First-principles data

Calculations on CaCoNiSi2 (No. 74) with HSE06 hybrid DFT (remark: doubtful: it includes the strain energy of another functional's geometry) yield a ΔE relative to the I-4m2 configuration of -24.98 meV/atom.